First-principles data

Task: estimate the DFT (r2SCAN) result for the (001) face of roquesite (CuInS$_2$) (terminated by half a layer of CuIn, with 2 S beneath).
Answer: mean specific surface energy 0.79 J m⁻², depth of empty surface states below the conduction band minimum 0.23 eV and azimuthally averaged mean surface stress (tensile > 0) 0.5 N/m

Task: estimate the DFT (r2SCAN) result for the (0001) face of LiErGe (P$\bar{6}$2m) (Li$_3$Ge$_2$-terminated, with Er$_3$Ge beneath and, on the other side, Er$_3$Ge-terminated, with Li$_3$Ge$_2$ beneath).
Answer: mean specific surface energy 1.61 J m⁻² and azimuthally averaged mean surface stress (tensile > 0) 0.5 N/m

Q: What does DFT (r2SCAN) give for the (110) face of gamma′-Fe$_3$PdN (FePdN-terminated, with 2 Fe beneath and, on the other side, terminated by 2 Fe, with FePdN beneath)?
A: The mean specific surface energy is 2.07 J m⁻² and the azimuthally averaged mean surface stress (tensile > 0) is 0.5 N/m.

Q: What does DFT (r2SCAN) give for the (111) face of Mn$_3$AlC (Pm$\bar{3}$m) (Mn$_3$Al-terminated, with C beneath and, on the other side, C-terminated, with Mn$_3$Al beneath)?
A: The mean specific surface energy is 2.13 J m⁻² and the azimuthally averaged mean surface stress (tensile > 0) is 1.2 N/m.

Task: estimate the DFT (r2SCAN) result for the (11$\bar{2}$1) face of Ca$_3$Mg$_3$In$_2$Ga (P$\bar{6}$2m) (terminated by half a layer of Ga, with half a layer of Mg and 2 In beneath and, on the other side, terminated by half a layer of Mg, with half a layer of Ga and Ca beneath).
Answer: mean specific surface energy 0.86 J m⁻² and azimuthally averaged mean surface stress (tensile > 0) 0.2 N/m

Task: estimate the DFT (r2SCAN) result for the (100) surface of Ba4Cu3Ge20 (Pm-3n) (ending in half a plane of Ge over 6 Ge and, on the other side, ending in half a plane of Ge over Ba3Cu2Ge4).
Answer: mean specific surface energy 0.94 J m⁻² and azimuthally averaged mean surface stress (tensile > 0) 0.2 N/m

Q: What does DFT (r2SCAN) give for the (001) face of Y$_3$In$_5$ (Cmcm) (In-terminated, with 2 Y beneath and, on the other side, YIn$_3$-terminated, with In beneath)?
A: The mean specific surface energy is 1.03 J m⁻² and the azimuthally averaged mean surface stress (tensile > 0) is 1.2 N/m.

Q: What does DFT (r2SCAN) give for the (110) surface of HfTaSn (I4/mmm) (ending in HfSn over Ta and, on the other side, ending in Ta over HfSn)?
A: The mean specific surface energy is 1.80 J m⁻² and the azimuthally averaged mean surface stress (tensile > 0) is 1.7 N/m.

Task: estimate the DFT (r2SCAN) result for the (111) face of eta-Ti$_3$NiAl$_2$O (terminated by half a layer of Ti, with NiO$_3$ beneath and, on the other side, terminated by half a layer of Ti, with 3 Al beneath).
Answer: mean specific surface energy 2.43 J m⁻² and azimuthally averaged mean surface stress (tensile > 0) 1.4 N/m

Q: What does DFT (r2SCAN) give for the (152) face of CdZn$_4$Se$_4$S (Imm2) (CdZn$_4$Se$_4$S-terminated, with CdZn$_4$Se$_4$S beneath)?
A: The mean specific surface energy is 0.43 J m⁻² and the azimuthally averaged mean surface stress (tensile > 0) is 0.3 N/m.

Q: What does DFT (r2SCAN) give for the (010) face of Ba$_2$YbCu$_3$O$_7$ (Pmmm) (Ba$_2$YbO$_3$-terminated, with Cu$_3$O$_4$ beneath and, on the other side, Cu$_3$O$_4$-terminated, with Ba$_2$YbO$_3$ beneath)?
A: The mean specific surface energy is 1.16 J m⁻² and the azimuthally averaged mean surface stress (tensile > 0) is 2.5 N/m.

Q: What does DFT (r2SCAN) give for the (100) face of YCu$_4$Au (F$\bar{4}$3m) (terminated by half a layer of Cu, with Au beneath and, on the other side, terminated by half a layer of Cu, with Y beneath)?
A: The mean specific surface energy is 1.56 J m⁻² and the azimuthally averaged mean surface stress (tensile > 0) is 1.2 N/m.